First-principles data

We ran HSE on LiAlSe2O8 (C2/m) and found that its computed least direct gap is 5.32 eV and its computed band gap with spin-orbit coupling is 5.21 eV.
We ran HSE on V3CrMg2S8 (R-3m) and found that its computed least direct gap is 1.91 eV.
When WInBa2O6 (I4/mmm) is calculated with HSE, the computed least direct gap is 1.52 eV.
We ran r2SCAN+U on CaFeO3 (P-1) and found that its computed least direct gap is 1.38 eV.
We ran r²SCAN on NaHfO(AsO4) (C2/c) and found that its computed least direct gap is 3.83 eV and its computed band gap with spin-orbit coupling is 3.82 eV.
When Ba3Sr4(BO3)3F5 (P63mc) is calculated with HSE, the computed least direct gap is 6.20 eV and the computed band gap with spin-orbit coupling is 6.19 eV.
We ran HSE on TiMn3O8 (P6_3mc) and found that its computed least direct gap is 3.43 eV.
When Au2Na2SeS (Amm2) is calculated with HSE, the computed least direct gap is 3.05 eV, the computed band gap with spin-orbit coupling is 2.73 eV and the computed least direct gap with spin-orbit coupling is 2.96 eV.
We ran HSE on NpTm3Tl3S8 (R-3m) (remark: 4f levels left out) and found that its computed least direct gap is 1.99 eV.
We ran HSE on NpTl3Sb2Te6 (C2/m) and found that its computed least direct gap is 1.13 eV.
When GaFr2Cl5 (I4mm) is calculated with HSE, the computed least direct gap is 4.90 eV, the computed band gap with spin-orbit coupling is 4.89 eV and the computed least direct gap with spin-orbit coupling is 4.89 eV.
When Cs2PaU3O12 (R-3m) is calculated with HSE, the computed least direct gap is 1.83 eV.